DFT results

Q: What does PBEsol give for the complex stacking fault on (1 1 1) with displacement vector 1/6[1 1 -2] in L12 Al3Sc (remark: not checked against measurements)?
A: The stacking fault energy is 0.523 J/m².